DFT results

compound; symmetry; functional; remark; alloy formation enthalpy from the C2/m parent compounds Sb2AsS2 and Sb2AsTe2 [meV per atom]
Sb2AsTeS; C2/m, monoclinic; r²SCAN-L; doubtful: it includes the strain energy of another functional's geometry; -0.972